Computed values

Within r2SCAN, TiGaF6 (space group R-3) is found to have a density of 3.84 g/cm³ and a cohesive energy of 4.87 eV/atom.